DFT results

Within r²SCAN+rVV10, B4P3N (Imm2) ((010) plane strained biaxially by +2%) is found to have a strain energy of 20.91 meV/atom and an average of the two in-plane principal stresses (tension taken as positive) of 10.85 GPa.
CdHgSeTe (Pm) (+0.8% uniaxial strain along [001]) was studied in MACE-MPA-0 (machine-learned potential), where its strain energy equals 0.247 meV/atom and its axial stress under uniaxial loading (tensile positive) equals 0.293 GPa.
Within MACE-MPA-0 (machine-learned potential), SnB2TiO6 (R-3) ((11-20) plane strained biaxially by -0.8%) is found to have a strain energy of 0.936 meV/atom and an average of the two in-plane principal stresses (tension taken as positive) of -1.650 GPa.
Within PET-OMat-S (machine-learned potential), BiInO2 (P6_3/mmc) (-3.6% biaxial (11-20) strain at constant perpendicular cell length) is found to have a strain energy of 41.72 meV/atom and an average of the two in-plane principal stresses (tension taken as positive) of -11.84 GPa.
Within optPBE-vdW, Bi3AgS6 (P-1) (ε = +1.6% along [010], all other strain components zero) is found to have a strain energy of 1.818 meV/atom and an axial stress under uniaxial loading (tensile positive) of 1.515 GPa.
Within PET-MAD-S 1.6 (machine-learned potential), ZnNa4As2 (R-3m) (-2.4% biaxial (0001) strain at constant perpendicular cell length) is found to have a strain energy of 5.315 meV/atom and an average of the two in-plane principal stresses (tension taken as positive) of -1.431 GPa.
Within DFT-PBEsol, SnSi7 (P-4m2) (+0.5% biaxial strain in the (001) plane) is found to have a strain energy of 0.468 meV/atom and an average of the two in-plane principal stresses (tension taken as positive) of 0.729 GPa.
Within DFT-PBEsol, SnLaRbBr6 (P312) ((11-20) plane strained biaxially by -1%) is found to have a strain energy of 0.221 meV/atom and an average of the two in-plane principal stresses (tension taken as positive) of -0.087 GPa.
Within DFT (LDA), ordered In0.5Ga0.5P0.5As0.5 (Pmm2) (-3.6% strain applied along the [001] axis) is found to have a strain energy of 6.437 meV/atom and an axial stress under uniaxial loading (tensile positive) of -2.314 GPa.
Within DFT-r2SCAN, Y2ScInN4 (P4/mmm) (-1.5% biaxial strain in the (001) plane) is found to have a strain energy of 7.722 meV/atom and an average of the two in-plane principal stresses (tension taken as positive) of -6.093 GPa.
Within DFT-r2SCAN, CsK2ScP2O8 (P-3m1) (-2.4% uniaxial strain along [11-20]) is found to have a strain energy of 3.593 meV/atom and an axial stress under uniaxial loading (tensile positive) of -3.212 GPa.
Within PET-OMAD-S (machine-learned potential), ordered MgGa1.5Al0.5O4 (R3m) (-2.25% biaxial (0001) strain at constant perpendicular cell length) is found to have a strain energy of 14.57 meV/atom and an average of the two in-plane principal stresses (tension taken as positive) of -10.72 GPa.
SrCaZrPbO6 (R3) (+0.8% uniaxial strain along [1-100]) was studied in DFT-r2SCAN, where its strain energy equals 0.514 meV/atom and its axial stress under uniaxial loading (tensile positive) equals 1.462 GPa.
SnPb3Se3Te (R3m) (-3% biaxial (0001) strain at constant perpendicular cell length) was studied in DFT-r2SCAN, where its strain energy equals 20.05 meV/atom and its average of the two in-plane principal stresses (tension taken as positive) equals -3.743 GPa.
Within rigid-ion Morse (force field), Mg5ZnO6 (P-3m1) (+2.25% biaxial strain in the (0001) plane, other dimensions held) is found to have a strain energy of 11.62 meV/atom and an average of the two in-plane principal stresses (tension taken as positive) of 8.299 GPa.
double perovskite ScBa2SbO6 ((001) plane strained biaxially by +2.25%) was studied in optB88-vdW, where its strain energy equals 12.03 meV/atom and its average of the two in-plane principal stresses (tension taken as positive) equals 5.701 GPa.